Formula	Symmetry	System	Functional	Remark	Result
titanium(IV) oxide-B	-	+2.4% (001) biaxial strain	Buckingham (force field)	-	ΔE vs. the undeformed cell 15.17 meV per atom; average in-plane stress (σxx + σyy)/2 (tensile > 0) 8.030 GPa
Te8VZr	P422, #89	+1% strain along the [110] axis, no transverse cell relaxation	PET-OMat-S (machine-learned potential)	-	ΔE vs. the undeformed cell 0.593 meV per atom; uniaxial normal stress (compression negative) 0.606 GPa
O2ScTa	Pnnm, #58	(100) biaxial strain, ε∥ = +1%, ε⊥ = 0	MACE-MPA-0 (machine-learned potential)	doubtful: it relaxed to a cell whose proportions differ from the given one's by over 8%	ΔE vs. the undeformed cell 3.848 meV per atom; average in-plane stress (σxx + σyy)/2 (tensile > 0) 5.232 GPa
LuNi4Sn	F-43m	-0.5% biaxial strain in the (001) plane	MACE-MPA-0 (machine-learned potential)	-	ΔE vs. the undeformed cell 0.276 meV per atom; average in-plane stress (σxx + σyy)/2 (tensile > 0) -0.622 GPa
GeSi2Sn	Pmm2, #25	uniaxial [001] strain of +3%	GFN1-xTB (tight binding)	-	ΔE vs. the undeformed cell 3.884 meV per atom; uniaxial normal stress (compression negative) 1.790 GPa
MoS4W	P-6m2, #187	-1.5% (0001) biaxial strain	PBE+D3(BJ)	-	ΔE vs. the undeformed cell 7.670 meV per atom; average in-plane stress (σxx + σyy)/2 (tensile > 0) -4.657 GPa
CaIn2Si2	P4mm, #99	uniaxial [001] strain of +1%	PET-OMat-S (machine-learned potential)	-	ΔE vs. the undeformed cell 0.370 meV per atom; uniaxial normal stress (compression negative) 0.418 GPa
rock-salt TiN	Fm-3m	+0.75% biaxial strain in the (001) plane	GFN1-xTB (tight binding)	-	ΔE vs. the undeformed cell 1.501 meV per atom; average in-plane stress (σxx + σyy)/2 (tensile > 0) 2.798 GPa
Al3GaO6	Cm, #8	(010) biaxial strain, ε∥ = +4.5%, ε⊥ = 0	r2SCAN	-	ΔE vs. the undeformed cell 54.43 meV per atom; average in-plane stress (σxx + σyy)/2 (tensile > 0) 18.16 GPa
L10 FeNi	P4/mmm, #123	uniaxial [110] strain of -1%	PET-OMat-S (machine-learned potential)	-	ΔE vs. the undeformed cell 0.371 meV per atom; uniaxial normal stress (compression negative) -1.043 GPa
ZrO2	Pbcn	+2.25% shear strain between [100] and [001]	MACE-MPA-0 (machine-learned potential)	-	ΔE vs. the undeformed cell 2.086 meV per atom; shear component of the stress tensor 2.240 GPa
Hf4SSe7	Cm, #8	-2.4% (100) biaxial strain	MACE-MPA-0+D3(BJ) (machine-learned potential)	-	ΔE vs. the undeformed cell 11.86 meV per atom; average in-plane stress (σxx + σyy)/2 (tensile > 0) -3.524 GPa